Computed values

## TiNbZn₄ (F4̄3m), neutral point defect V_Zn, 24-atom simulation cell, with respect to the elemental phases
GAM results
remark: doubtful: it includes the strain energy of another functional's geometry
formation energy: 2.26 eV

## La₂Pd₄Zn₃In (P4̄m2), neutral point defect V_Pd (site 2 of 3), 30-atom simulation cell, with respect to the elemental phases
PET-MAD-S 1.6 (machine-learned potential) results
formation energy: 1.31 eV

## Zn₂SSe (Cm), neutral point defect V_Se (site 2 of 4), 32-atom simulation cell, with respect to the elemental phases
PET-OMAD-S (machine-learned potential) results
formation energy: 3.41 eV

## LaScO₃ (P6̄m2), neutral point defect V_O, 45-atom simulation cell, with respect to the elemental phases
DFT-HSE06 results
remark: doubtful: it includes the strain energy of another functional's geometry
formation energy: 5.83 eV

## Ti₆InBi (Pm3̄), neutral point defect Heᵢ, 32-atom simulation cell, with respect to the elemental phases
DFT-PBEsol results
formation energy: 2.57 eV

## VCu₅Al₂ (Pmmm), neutral point defect Al_Cu (next to 8 Cu), 32-atom simulation cell, with respect to the elemental phases
PET-OMat-S (machine-learned potential) results
formation energy: -0.36 eV

## CuSnBiSe₃ (P2₁/m), neutral point defect V_Bi, 24-atom simulation cell, with respect to the elemental phases
DFT-HSE06 results
remark: doubtful: it includes the strain energy of another functional's geometry
formation energy: 1.25 eV

## NbWRuCo₅ (Pmm2), neutral point defect W_Ru, 32-atom simulation cell, with respect to the elemental phases
DFT-PBEsol results
formation energy: 0.73 eV

## CaSnN2 (R-3m), neutral Sn vacancy, 28-atom cell, from the pure elements
DFT-HSE06 results
remark: doubtful: it includes the strain energy of another functional's geometry
formation energy: 7.84 eV

## In₄Al₄As₃Sb₅ (Cm), neutral point defect Sb_As (site 1 of 2), 32-atom simulation cell, with respect to the elemental phases
DFT-HSE06 results
remark: doubtful: it includes the strain energy of another functional's geometry
formation energy: 0.47 eV

## Ta₃W₂N₅ (Amm2), neutral point defect V_W (site 2 of 2), 50-atom simulation cell, with respect to the elemental phases
DFT-HSE06 results
remark: doubtful: it includes the strain energy of another functional's geometry
formation energy: -2.40 eV

## ScHfZr₆ (Amm2), neutral point defect Sc_Zr (site 2 of 4), 32-atom simulation cell, with respect to the elemental phases
DFT-PBEsol results
formation energy: -0.08 eV

## KAlC₂O₆ (R3̄), neutral point defect Oᵢ, 40-atom simulation cell, with respect to the elemental phases
DFT-PBEsol results
formation energy: 2.04 eV

## YCuF₆ (R3̄), neutral point defect Oᵢ, 32-atom simulation cell, with respect to the elemental phases
SevenNet-l3i5 (machine-learned potential) results
formation energy: 2.03 eV

## Zr₃NbSi₄C₈ (Pm), neutral point defect V_Si (site 4 of 4), 32-atom simulation cell, with respect to the elemental phases
DFT-HSE06 results
remark: doubtful: it includes the strain energy of another functional's geometry
formation energy: 3.87 eV

## Rb₂ThCl₂I₄ (C2/m), neutral point defect I_Cl, 36-atom simulation cell, with respect to the elemental phases
DFT-PBEsol results
formation energy: 1.04 eV

## FePtPdNi (I4̄m2), neutral point defect Ni_Pd, 32-atom simulation cell, with respect to the elemental phases
DFT-r2SCAN results
formation energy: 0.04 eV

## Ir2NiCu2Al3 (Cmm2), neutral Ir-on-Cu antisite, 32-atom cell, from the pure elements
DFT-PBEsol results
formation energy: 0.00 eV

## Mg₃Cd₂ZnS₆ (P3m1), neutral point defect V_Zn, 48-atom simulation cell, with respect to the elemental phases
DFT-PBEsol results
formation energy: 4.20 eV

## Hf₃VC₂As₂ (P3m1), neutral point defect Hᵢ, 32-atom simulation cell, with respect to the elemental phases
r2SCAN+SOC results
remark: doubtful: it includes the strain energy of another functional's geometry
formation energy: 0.53 eV

## Cu₂HgSiSe₄ (I4̄2m), neutral point defect V_Hg, 32-atom simulation cell, with respect to the elemental phases
r2SCAN+rVV10 results
remark: doubtful: it includes the strain energy of another functional's geometry
formation energy: 1.01 eV

## kagome metal KV₃Sb₅, neutral point defect Vac_Sb (3-fold site), 27-atom simulation cell, with respect to the elemental phases
LAK results
remark: doubtful: it includes the strain energy of another functional's geometry
formation energy: 0.65 eV

## MnPt₄PdAs (P4/mmm), neutral point defect Pt_Pd, 28-atom simulation cell, with respect to the elemental phases
r2SCAN+rVV10 results
formation energy: 0.01 eV

## RbAg₃Te₂ (P3̄m1), neutral point defect V_Ag, 36-atom simulation cell, with respect to the elemental phases
SevenNet-0 (machine-learned potential) results
formation energy: 0.68 eV